Compound; Space group; Method; Result
Sc5MgCo4; R-3m; r2SCAN; "density 4.74 g/cm³; energy above competing phases 76 meV/atom; cohesive energy 4.26 eV/atom; states at Fermi level 0.61 per eV per atom"
Ba2MnS3; Pnma; r2SCAN; bulk modulus 45 GPa
pyroxene-type BiGaO3; -; HSE06; "bulk modulus in HSE06 89 GPa; shear modulus in HSE06 43 GPa; Young's modulus in HSE06 110 GPa"
Ti3MoAl2; P-3m1; r2SCAN; "shear modulus 76 GPa; Young's modulus 193 GPa"